DFT results

1. amorphous SiO$_{2}$ with 4.1×10¹⁴ OH/cm², reaction Ru(C6H6)(chd) → Ru(C6H6)* + chd (Ru(C6H6)(chd) = (benzene)(1,3-cyclohexadiene)ruthenium) at a full inhibitor layer of (dimethylamino)trimethylsilane (bound by SiMe3(NMe2) + H* → SiC3H9* + C2H7N; 2.8 per nm²), 1.45 nm² supercell: optB88-vdW//r2SCAN+rVV10 (remark: not checked against measurements; a higher saddle may lie on the way; from a constrained structure, not a true saddle; one patch of a glass that a learned potential made; the constraint may raise the top; the slab has a lower form; the true top may be higher) transition-state energy relative to the separated reactants 3.66 eV, E$_{a}$ from the adsorbed state 4.51 eV, ΔE‡ shift of the TS level by the inhibitor (inhibited − uninhibited, best site on each) 3.33 eV